DFT results

formula; symmetry; system; method; remark; cell volume per atom [Å3/atom]
TiSiO₄; I4̄m2; -; MACE-MPA-0 (machine-learned potential); -; 10.3
MgZn₂In₂O₆; R3m; -; optB88-vdW; -; 13.2
MgBe2SeS2; Cc; +1.2% uniaxial strain along [001]; r2SCAN; -; 18.0
Ge₂STeSe₂; Cm; -; BEEF-vdW; doubtful: it relaxed to a cell whose proportions differ from the given one's by over 8%; 36.2